Simulation summary

Calculations on aqueous-phase [Co(C$_2$H$_8$N$_2$)(H$_2$O)$_4$]2+ (octahedral, quartet, ligand bound by 2 amine N; ligand, in any protonation state: ethylenediamine) with B3LYP-D4/C-PCM with no outer waters yield a bond length from Co to the ligand's amine N of 2.140 Å, a shortest bond length from Co to water of 2.146 Å and a longest bond length from Co to water of 2.162 Å.